formula & space group & case & theory & remark & result \\
\hline
Ru2Al3 & I4/mmm & Re on Ru's site, rich limits set by the pure elements or spontaneous vacancies, ignoring other compounds & RPBE on r2SCAN geometries & not checked against measurements & Re impurity formation energy in the Ru-rich limit, referenced to bulk Re 1.79 eV; Re impurity formation energy in the Al-rich limit, referenced to bulk Re 0.10 eV \\
NbC & Fm$\bar{3}$m & $\mathrm{Os_{C}}$ & r²SCAN & not checked against measurements & solution energy of Os relative to bulk Os and diamond 6.10 eV \\
gallium interstitial in amorphous Ti$_{35}$Al$_{15}$N$_{50}$ & - & optimized from starting points in the largest free-volume pockets, avg. over sites & PBEsol on r2SCAN geometries & not checked against measurements; a learned potential made the glass & heat of solution relative to bulk Ga 1.13 eV \\
Ti$_2$AlC & P6$_3$/mmc & $\mathrm{Hf_{Ti}}$ & PBEsol on r2SCAN geometries & not checked against measurements & heat of solution of hafnium (references: bulk Hf and bulk Ti) 0.28 eV \\
Zr & P63/mmc & interstitial Pd & RPBE on r2SCAN geometries & not checked against measurements & heat of solution of Pd from bulk palladium 0.91 eV \\
Ti$_2$CN & I4$_1$/amd & vanadium interstitial defect, ordered alloy & r²SCAN & not checked against measurements & heat of solution of V from bulk vanadium 7.42 eV \\
ZrSi2 & Cmcm & Pt on Zr's site & optB86b-vdW on r2SCAN geometries & not checked against measurements & heat of solution of platinum (references: bulk Pt and bulk Zr) 2.52 eV \\
MoN & Pnma & V_Mo–Cl complex, Cl at Mo vacancy, 5 Mo and 6 N neighbours, host N displaced off lattice sites, vacancy formation included, Cl$_2$ gas and elemental Mo references & r²SCAN & not checked against measurements; the defect's cell may have distorted, which slightly raises its energy & heat of solution without zero-point correction 4.61 eV; ZPE-corrected solution energy 4.66 eV \\
rhenium interstitial in amorphous TiSi & - & optimized from starting points in the largest free-volume pockets, avg. over sites & RPBE on r2SCAN geometries & not checked against measurements; a learned potential made the glass & heat of solution relative to bulk Re 0.06 eV \\
boron interstitial in amorphous Ta$_{40}$W$_{35}$Si$_{25}$ & - & optimized from starting points in the largest free-volume pockets, avg. over sites & RPBE on r2SCAN geometries & not checked against measurements; a learned potential made the glass; the glass settled further at some sites & heat of solution relative to bulk B -0.49 eV \\
Mo$_2$C & Pbcn & vanadium atom occupying a Mo lattice site, chemical potentials bounded by the elemental phases or spontaneous vacancy formation, competing compounds not considered & r²SCAN & not checked against measurements & V impurity formation energy in the Mo-rich limit, referenced to bulk V -0.76 eV; V impurity formation energy in the C-rich limit, referenced to bulk V -1.02 eV \\
TiAl3 & I4/mmm & interstitial He, most stable site, He next to 1 Ti and 4 Al, He taken from He gas & RPBE on rescaled r2SCAN geometries & not checked against measurements & heat of solution without zero-point correction 3.48 eV; ΔE$_{sol}$ (with r2SCAN ZPE correction) 3.59 eV \\
magnesium interstitial in amorphous Ni$_{50}$Zr$_{50}$ & - & optimized from starting points in the largest free-volume pockets, avg. over sites & r²SCAN & not checked against measurements; a learned potential made the glass & heat of solution relative to bulk Mg 0.59 eV; saddle-point solution energy of the lowest-barrier hop vs. bulk Mg 1.77 eV \\
HfB$_2$ & P6/mmm & $\mathrm{N_{i}}$, ground-state configuration, N adjacent to 2 B, N$_2$ gas as the N reservoir & RPBE on rescaled r2SCAN geometries & not checked against measurements & heat of solution without zero-point correction 3.97 eV; ΔE$_{sol}$ (with r2SCAN ZPE correction) 4.02 eV \\
gallium interstitial in amorphous TiSi & - & optimized from starting points in the largest free-volume pockets, avg. over sites & RPBE on r2SCAN geometries & not checked against measurements; a learned potential made the glass & heat of solution relative to bulk Ga 0.64 eV \\
Os & P63/mmc & Ni on Os's site & r²SCAN & not checked against measurements & heat of solution of Ni from bulk nickel 0.74 eV \\